formula, system, theory, remark, result
Cl⁻-induced In–O bond scission in the In2O3 model cluster In(OH)2(H2O)-OIn(OH)2(H2O) in water, "plus 3 explicit H2O, etchant conc. 1 M, route beginning with attachment of the incoming group to the metal", LC-ωPBE-D3(BJ)/SMD//B3LYP-D4, "this method missed its lab check; includes the metal's uptake of water; the metal may hold too few waters; forms with a further bridge, which can be much lower, were left out", "free energy of the pre-reaction complex with respect to the isolated reactants at 25 °C -36.6 kJ/mol; Gibbs free energy of the first transition state (In-Cl bond formation) relative to the separated reactants at 25 °C -24.6 kJ/mol; relative free energy of the pre-cleavage intermediate carrying a new non-aqua ligand on the metal (25 °C, sum of isolated reactants set to zero) -54.0 kJ/mol; Gibbs free energy of TS2 (In–O bond cleavage) relative to the separated reactants at 25 °C -12.7 kJ/mol"
amorphous InGaZnO4 (cooled at 3 K/ps), "O atom (neighbours Ga at 1.87 Å (which has 5 O), Ga at 1.89 Å (4 O), Zn at 2.00 Å (4 O), In at 2.24 Å (6 O)), defect-free, quenched sample 8, 1 eV broadening, energy scale calibrated to ZnO's measured peak", r2SCAN with a full core hole, not checked against measurements; a learned potential made the glass, oxygen K-edge photoabsorption cross section at peak 1 of 2 1.45 Mb; O K-edge XAS peak cross-section (peak 2 of 2) 0.49 Mb
In in place of one Al atom 4.2 Å below the Al/Ru-terminated RuAl(110) surface, -, rev-vdW-DF2, this method missed its lab check on pure metals, "energy change on replacing one aluminum atom with indium drawn from gaseous InH3 less 3/2 H2, the removed atom going to solid aluminum -0.05 eV"
"metal–ferroelectric–metal stack (P4mm PbZr0.5Ti0.5O3 (001) film, RuO2 (101) electrodes with O termination, short-circuited)", "11 cation planes thick, ending in (Zr,Ti)O2, ordered alloy, rutile RuO2 strained to fit the film, abrupt single-domain model, at the interface that the polarization points toward", r2SCAN+rVV10, not checked against measurements; the electrode is strained by up to 5.5%; an electrode reconstructed; the film reconstructed here, 2D density of Zr(film)···Ru(electrode) close contacts 8.4 per nm²; shortest contact distance between film Zr and electrode Ru atoms 2.88 Å; average Zr(film)–Ru(electrode) contact distance 3.25 Å